DFT results

RPBE//rev-vdW-DF2 gives the reaction RuO(chd)* → Ru(chd)* + O* on Ru(0001) (chd: 1,3-cyclohexadiene) (remark: this method puts whole depositions too far uphill) a ΔrE for separately adsorbed species of -0.66 eV.